optB88-vdW gives Al$_{4}$CuRu [No. 97] a density of states within about 0.2 eV of the Fermi energy of 0.487 states/eV per atom.
Stillinger-Weber (force field) gives the (100) surface of ZnHg$_{2}$TeS$_{2}$ [No. 44] (6.4 Å film) a specific surface energy of 0.68 J m⁻².
PBE+D3(BJ) gives MgBr$_{2}$ [No. 12] a mean clamped-ion dielectric constant of 3.433 and a static refractive index n(0) averaged over directions of 1.853.
HSE06@PBE predicts that ZnMg$_{2}$Cl$_{6}$ [No. 12] has a calculated minimum direct band gap of 6.052 eV.
PET-OMAD-S+D3(BJ) (machine-learned potential) gives AlB$_{3}$SbAs$_{3}$ [No. 160] an atomic volume of 16.5 Å³ per atom.
PBE+D3 predicts that the (010) surface of GaIn$_{2}$N$_{2}$As [No. 44] (7.5 Å film) (remark: doubtful: it includes the strain energy of another functional's geometry) has a specific surface energy of 0.98 J m⁻².
DFT (PBE) gives the (10$\bar{1}$0) surface of NiAs-type CuSn (14.1 Å film) a calculated E$_{gap}$ of 0.00 eV.
DFT (PBE) predicts that V$_{2}$NbTaO$_{8}$ [No. 2] has an atomic volume of 11.2 Å³ per atom.
DFT (PBEsol) gives the (111) surface of Fe [No. 225] (5.9 Å film) a density of states within about 0.2 eV of the Fermi energy of 1.774 states/eV per atom, an electron spin polarization in an energy window around E$_{F}$ of 40.36 % and a highest spin magnetic moment among all atomic sites of 1.457 μ_B.
PET-OMat-S (machine-learned potential) gives a neutral In-site vacancy (V$_{In}$) in ordered In$_{0.25}$Ga$_{0.75}$N [No. 156] (32-atom cell, from the pure elements) a ΔE$_{f}$ of 5.32 eV.
DFT (PBE) predicts that a neutral Al antisite on the Ir site (Al$_{Ir}$) in Al$_{3}$CuNiIr [No. 99] (24-atom cell, from the pure elements) has a ΔE$_{f}$ of 2.28 eV.
When TiZrO4 (Pbcn) is measured, the formation enthalpy is -2024.1 kJ/mol (298 K). DFT (PBE) predicts that TiZrO4 [P21/c] has a ΔE$_{f}$ of -3.17 eV atom⁻¹.
PBEsol+D3(BJ) gives HgPbSeTe [No. 186] a calculated minimum direct band gap of 0.744 eV.
PET-OMAD-S (machine-learned potential) predicts that a neutral Ge vacancy (site 2 of 7) in PbGe7 [P3m1] (32-atom cell, Pb-rich) has a ΔE$_{f}$ of 1.96 eV.
HSE06@PBE predicts that the (010) surface of Ga2AlAs3 [Imm2] (6.0 Å film) has a calculated minimum direct band gap of 1.394 eV.
PBE+D3(BJ) gives a neutral Ta antisite on the Te site (Ta$_{Te}$) (site 1 of 3) in Mo$_{3}$TaS$_{5}$Te$_{3}$ [No. 6] (24-atom cell) (remark: doubtful: the average over energy may be far from the value at the Fermi level itself, and can even change the other way) a density of states within about 0.4 eV of the Fermi energy of 0.337 states/eV per atom.
DFT-LDA gives Cu-site Co (Co$_{Cu}$) in SnCu$_{3}$ [No. 194] (5.56% Co) a density of states within about 0.4 eV of the Fermi energy of 0.360 states/eV per atom.
DFT (PBEsol) gives a sheet of Sn2Pt2Se5S3 a calculated E$_{gap}$ of 0.78 eV.
DFT (PBE) predicts that a (110) film of FeRh (about 8 Å thick, with Mg for the outermost Fe) has a density of states within about 0.2 eV of the Fermi energy of 0.635 states/eV per atom, an electron spin polarization in an energy window around E$_{F}$ of -10.79 % and a highest spin magnetic moment among all atomic sites of 3.298 μ_B.
SCAN gives a neutral Ti-site vacancy (V$_{Ti}$) (site 1 of 3) in ordered Hf$_{0.25}$Ti$_{0.75}$O$_{2}$ [No. 3] (24-atom cell) a calculated maximum gap around the Fermi energy of 1.731 eV and a calculated occupied-unoccupied gap of 0.061 eV.
r2SCAN meta-GGA predicts that a 2D slab of NiPSe$_{2}$S (remark: not the ground state) has an ionization potential of 5.36 eV.
AM05 gives the (100) surface of orthorhombic MgGeN$_{2}$ [No. 33] (11.0 Å film) an electron affinity (EA) of 3.17 eV.
revPBE predicts that hexagonal Pd$_{2}$Si has a density of states within about 0.4 eV of the Fermi energy of 0.206 states/eV per atom.
revPBE predicts that S-site P (P$_{S}$) in ordered MgS$_{0.5}$Se$_{0.5}$ [No. 119] (1 in 8) (remark: doubtful) has a total magnetization of the cell of 0.333 μ_B and a highest spin magnetic moment among all atomic sites of 0.197 μ_B.
DFT (PBE) predicts that a neutral Zn-site vacancy (V$_{Zn}$) in ZnO [No. 136] (32-atom cell) has a total magnetization of the cell of 1.926 μ_B and a highest spin magnetic moment among all atomic sites of 0.244 μ_B.
r2SCAN+rVV10 gives Pt$_{3}$TeSe$_{5}$ [No. 8] a density of states within about 0.4 eV of the Fermi energy of 0.255 states/eV per atom.
BLYP gives the (111) surface of W3Ag [Pm-3m] (4.6 Å film) a density of states within about 0.2 eV of the Fermi energy of 1.403 states/eV per atom.
PET-MAD-S 1.6 (machine-learned potential) gives NbHfC$_{2}$ [No. 187] a lowest ω$_{opt}$(Γ) (< 0 if imaginary) of 158.5 cm⁻¹.
As measured, CdSiAs2 (I-42d) has a formation enthalpy of -74.5 kJ/mol, or -0.193 eV/atom. SevenNet-0 (machine-learned potential) gives chalcopyrite CdSiAs$_{2}$ a ΔE$_{f}$ of -0.14 eV atom⁻¹.
DFT (PBEsol) gives a 2D slab of PbI$_{2}$ an ionization potential of 6.19 eV.
PET-OMat-S (machine-learned potential) gives Al$_{2}$CuCo [No. 31] a lowest ω$_{opt}$(Γ) (< 0 if imaginary) of 96.46 cm⁻¹.
DFT (PBE) predicts that a neutral P-site vacancy (V$_{P}$) in wurtzite AlP [No. 186] (36-atom cell) (remark: doubtful) has a total magnetization of the cell of 0.248 μ_B and a highest spin magnetic moment among all atomic sites of 0.062 μ_B.